We ran HSE06 on the (010) surface plane of BaGeNi [Pnma] (4.2 Å slab) and found that its conduction band minimum below the vacuum level is 2.10 eV.

When an atomically thin sheet of As₂STe₂ [P-1] (thickness 1 layer) is calculated with LDA, the conduction band minimum below the vacuum level is 4.85 eV.

We ran N12-SX on the (110) surface of Sr3PbTe4 [P4/mmm] (16.4 Å film) and found that its conduction band minimum below the vacuum level is 2.69 eV.

We ran r²SCAN on a (11-20) film of BaSrCuGe (about 9 Å thick (on the ordered crystal's own axes), with Ca for the outermost Ba) and found that its conduction band minimum below the vacuum level is 2.96 eV.